First-principles data

NiCp(NO) adsorbed on Si-terminated NiSi2(111) precovered with 15.6 Ni per nm², A = 1.15 nm² by rev-vdW-DF2 => longest intra-adsorbate Ni-C bond length 2.06 Å, intra-adsorbate Ni–N bond length 1.79 Å, intra-adsorbate N–O bond length 1.19 Å